First-principles data

HSE06 on r2SCAN geometries gives an O atom (bonded to 1 In, 1 Ga and 1 Zn; 3.55 Å from the defect) at an O vacancy holding two H (charge +2; as one H on metal and a hydroxyl; the missing O was bonded to 2 In and 1 Ga; nearest metals Ga at 1.8 Å, In at 2.1 Å, In at 3.0 Å, Ga at 3.7 Å and Ga at 3.7 Å) in glassy InGaZnO4 (remark: such values missed their lab check; a learned potential made the glass) a ¹⁷O quadrupole coupling constant (C_Q) of 6.04 MHz.